Simulation summary

crystal & system & theory & remark & result \\
\hline
IrF6 adsorbed on Ir(111) precovered with 7.8 O per nm² & 1.03 nm² cell & optB88-vdW//rev-vdW-DF2 & the same calculation in rev-vdW-DF2 missed its lab check on clean surfaces & adsorption energy, with more negative values meaning stronger binding -1.71 eV; weakening of adsorption relative to the clean surface (positive if weaker) 0.81 eV \\
Ni(tmeda)Cl2 adsorbed on Ni/Si-terminated NiSi(111) precovered with 3.9 I per nm² & 1.54 nm² cell, tmeda: tetramethylethylenediamine & rev-vdW-DF2 & this method missed its lab check on clean surfaces & adsorption energy, with more negative values meaning stronger binding -1.57 eV \\
RuOF4 on the (0001) surface of ruthenium precovered with 9.8 oxygen atoms per nm² & simulation cell of 1.02 nm² in the surface plane & RPBE//rev-vdW-DF2 & the same calculation in rev-vdW-DF2 missed its lab check on clean surfaces; the layer rearranges into a higher form than its reference, and a lower one may exist & adsorption energy, with more negative values meaning stronger binding -0.01 eV; weakening of adsorption relative to the clean surface (positive if weaker) 2.97 eV \\
HCHO adsorbed on Mo(110) precovered with 2.3 acac per nm² & 1.75 nm² cell, acac: acetylacetonate & optB88-vdW//rev-vdW-DF2 & the same calculation in rev-vdW-DF2 missed its lab check on clean surfaces; the layer has a lower arrangement that the search missed & adsorption energy, with more negative values meaning stronger binding -1.79 eV \\
cyclopentadiene adsorbed on Al-terminated NiAl(100) & - & rev-vdW-DF2 & this method missed its lab check & adsorption energy, with more negative values meaning stronger binding -2.69 eV; formation energy referenced to gas-phase CH4 and H2 3.31 eV \\
GeH4 adsorbed on aminated monoclinic HfO2(001), with 3.8 bridging NH2 and 3.8 bridging OH per nm² & coverage 0.95 per nm², intact & HSE06-D3//r2SCAN+rVV10 & not checked against measurements; the surface is metastable, as it has a lower form & Ead (negative values indicate attraction to the surface) -0.42 eV \\
(benzene)(1,3-cyclohexadiene)ruthenium adsorbed on bare RuAl(110) & non-dissociative adsorption, θ = 1.00 nm⁻² & rev-vdW-DF2 & the same calculation in r2SCAN+rVV10 missed its lab check; partly dissociated, with a bond stretched by over 18%; at best metastable, as a reacted form is lower in r2SCAN+rVV10 & Ead (negative values indicate attraction to the surface) -2.86 eV \\
SiH4 adsorbed on Rh(111) precovered with 2.5 Me-amd per nm² & 1.57 nm² cell, Me-amd: N,N'-dimethylacetamidinate & rev-vdW-DF2 & this method missed its lab check on clean surfaces; it may split as it lands & adsorption energy, with more negative values meaning stronger binding -0.16 eV \\